{"formula": "Zn₂MnTa₂O₈", "sg": "No. 15", "xc": "r2SCAN+U", "frequency of the softest optical mode at the Brillouin-zone center [cm⁻¹]": 62}
{"formula": "Cu₂BeGeTe₄", "sg": "No. 82", "xc": "r2SCANh", "frequency of the softest optical mode at the Brillouin-zone center [cm⁻¹]": 65, "highest Γ-point phonon frequency without LO–TO splitting [cm⁻¹]": 442}